1. YAG (Y3Al5O12) (Ia-3d), interstitial Ta: r2SCAN (remark: this charge state isn't settled) QTAIM charge of the Ta atom with the defect in the 0 charge state 0.44 e